Computed values

| crystal | symmetry | case | functional | remark | result |
|---|---|---|---|---|---|
| orthorhombic SnInPt₄ | Amm2 | (104) surface | r2SCAN meta-GGA | - | specific surface energy 1.06 J m⁻² |
| film of cubic Nb₃Pt(110) on cubic CdF₂(110), lattice match 2 | - | - | r2SCAN+rVV10 | - | minimum interfacial distance 2.15 angstrom; interface dipole 0.324 eV |
| cubic Ar(100) on tetragonal MgAs₄(100) | - | - | r2SCAN+rVV10 with HSE06 band edges | - | valence band offset ΔE_v (positive if lower in MgAs₄) -6.06 eV; conduction band offset ΔE_c (positive if lower in MgAs₄) 2.95 eV |
| P42/mnm Bi2MgO6(100) on Pbca HfO2(001) | - | - | r2SCAN+rVV10 | - | ideal work of separation (W_sep) 2.31 J m⁻²; minimum interfacial distance 1.98 angstrom; interface dipole -0.292 eV |
| cubic GaAs(110) on trigonal Si₃N₄(10-10) | - | - | r2SCAN+rVV10 with HSE06 band edges | - | valence band offset ΔE_v (positive if lower in Si₃N₄) 1.89 eV; conduction band offset ΔE_c (positive if lower in Si₃N₄) -2.95 eV |
| tetragonal In(101) on tetragonal Sr₃Ti₂O₇(001) | - | - | r2SCAN+rVV10 with HSE06 band edges | this method failed a lab check: a barrier's change between two metals on one substrate | Φ_Bn 0.425 eV; Φ_Bp 3.03 eV |
| bilayer MoTe2 | - | - | r2SCAN+rVV10 | - | normal stiffness 59.8 GPa/nm; shear stiffness 26.0 GPa/nm; van der Waals gap (nucleus to nucleus) 3.51 angstrom |
| tetragonal Cu₂Hf₂Y₂O | I4/mmm | - | r2SCAN meta-GGA | - | V/N 18.9 Å^3/atom |
| film of cubic ZnRh₂O₄(110) on tetragonal InGaAs₂(100) [zincblende (110)] | - | - | r2SCAN+rVV10 | - | ideal work of separation (W_sep) 2.41 J m⁻²; minimum interfacial distance 1.83 angstrom; interface dipole 0.478 eV |
| tetragonal Ti₂FeO₅F | I4₁md | - | r2SCAN+U | - | formation energy from the elements -2.85 eV atom⁻¹ |
| Hf3N2 | Immm | - | r2SCAN+rVV10 | - | D_calc 13.54 g/cc; energy above the lowest-energy combination of other phases 73 meV/atom; cohesive energy 7.54 eV atom⁻¹; total DOS at the Fermi energy 0.42 per eV per atom |
| film of hexagonal Ti(10-10) on monoclinic CaGa₄O₇(100) | - | - | r2SCAN+rVV10 | - | minimum interfacial distance 1.95 angstrom; interface dipole -0.221 eV |
| film of cubic Al(100) on hexagonal InN(10-10) | - | - | r2SCAN+rVV10 | - | minimum interfacial distance 1.87 angstrom; interface dipole -0.0417 eV |
| orthorhombic PtMg₂Nd | Cmcm | - | r2SCAN meta-GGA | - | V/N 22.7 Å^3/atom |
| cubic KCl(110) on rhombohedral RbTmS₂(10-14) | - | - | r2SCAN+rVV10 with HSE06 band edges | 4f levels left out | valence band offset ΔE_v (positive if lower in RbTmS₂) -2.44 eV; conduction band offset ΔE_c (positive if lower in RbTmS₂) 0.971 eV |
| Pm-3m ScAl3(100) on Fm-3m SrO(100) | - | - | r2SCAN+rVV10 | this method failed a lab check: work of separation | ideal work of separation (W_sep) 0.870 J m⁻² |